DFT-r2SCAN gives monoclinic ordered In₀.₅Ga₁.₅AsN [#6] a density of states N(E) averaged over approximately EF ± 0.4 eV of 0.077 states/eV per atom, a maximum zone-centre phonon frequency ω_max of the modelled cell of 553.5 cm^-1 and an InGa₃As₄–InGa₃N₄ mixing energy (Pm endmembers as reference) of 236.3 meV atom⁻¹. r2SCAN0 predicts that Te2Se [R3m] (-3% biaxial strain in the (0001) plane, other dimensions held) has a calculated smallest direct gap of 1.711 eV. rev-vdW-DF2 gives ZnSiN2 [R3m] (at 5 GPa) an average volume per atom of 10 Å3/atom. DFT-HSE06 gives rhombohedral Sr₃Ca₃SnS₈ [#166] a calculated Eg of 2.1 eV. DFT-HSE06 gives monoclinic ordered Hf₀.₅Ti₂.₅MoGa₂ [#12] (+2.4% biaxial strain in (001), no Poisson relaxation) a calculated Eg of 0.0 eV. DFT-PBEsol predicts that tetragonal SrRuGa₃ [#107] has a ρλ figure of merit for basal-plane transport of 12.36 10⁻¹⁶ Ω m², a ρ0λ along c of 26.14 10⁻¹⁶ Ω m², a Poisson's ratio from the Hill-averaged bulk and shear moduli of 0.327, a longitudinal sound speed in the polycrystalline material of 3.985 km s⁻¹, a shear sound speed (polycrystalline) of 2.021 km s⁻¹ and a Debye temperature from elastic constants of 248.7 K. DD-r2SCANH gives tetragonal RbAg₂CuS₂ [#139] a calculated smallest direct gap of 2.453 eV. r2SCAN+rVV10 gives rhombohedral NbS₂H [#160] a mh* (harmonic average over directions) of 0.919 m_e. DFT-r2SCAN gives α-CuInSe₂ a B0 of 61 GPa. As measured, it has a bulk modulus of 62 GPa (chalcopyrite). HSEsol predicts that AuMg3Zn2 [Amm2] has an average volume per atom of 17 Å3/atom. DFT-PBEsol predicts that rhombohedral SrIrF₆ [#148] has a total magnetic moment per atom of 0.1 μB/atom. DFT-HSE06 gives tetragonal BaCdAl [#139] (fixed BaMgAl cell) a wavenumber of the lowest-lying optical phonon at the Brillouin zone centre (negative if imaginary) of 63.16 cm^-1.